DFT results

[AM05] Ti2FeRuAl4 (P-4m2): volume = 14 Å³/atom
[GGA-PBEsol] MgAgLa4HgSn (Pmmm): volume = 28 Å³/atom